Calculations on F on O's site in ZrO2 in Pca21 (on the 4a site with 3 Zr + 1 O neighbours at a mean 2.23 Å) with HSE yield a shortest F–Zr bond length, q = +1 of 2.16 Å, a displacement of F from the lattice site in charge state +1 of 0.05 Å, a shortest F–Zr bond length, q = 0 of 2.21 Å and a displacement of F from the lattice site in charge state 0 of 0.04 Å.